Simulation summary

1. 4H-CSi, substitutional ruthenium on the silicon site, 4H polytype, charge -1, spin 1/2, on the hexagonal site of Si, about Cs symmetry, nucleus: Si with 4 C at 1.85 to 1.90 Å, 3.09 Å from the atom with the most spin, mean of 2 alike: DD-PBE0 on HSE06 geometries (remark: the isotropic part lacks core polarization) Si-29 contact hyperfine constant -18.1 MHz, ²⁹Si anisotropic HFCC A_aniso (A∥ = A_iso + 2A_aniso) -1.30 MHz
2. diamond cubic Si (Fd-3m), S on Si's site next to S on Si's site, charge +1, spin 1/2, about D3d symmetry, nucleus: Si with 4 Si at 2.35 to 2.36 Å, 4.51 Å from the atom with the most spin, mean of 6 alike: r2SCAN on HSE06 geometries (remark: probably depends on the cell's size; sensitive to the k-mesh; the isotropic part lacks core polarization) Si-29 contact hyperfine constant -7.92 MHz, ²⁹Si anisotropic HFCC A_aniso (A∥ = A_iso + 2A_aniso) -0.06 MHz